{"formula": "monoclinic HfO2", "case": "silver substituting for hafnium, charge 0, spin 1/2, about C1 symmetry, nucleus: Hf with 7 O at 2.07 to 2.16 Å, 2.07 Å from the atom with the most spin", "xc": "PBEsol on HSE06 geometries", "remark": "the isotropic part lacks core polarization", "isotropic ¹⁷⁷Hf hyperfine coupling a [MHz]": -19.8, "axial ¹⁷⁷Hf hyperfine coupling b (A∥ = a + 2b) [MHz]": 0.50}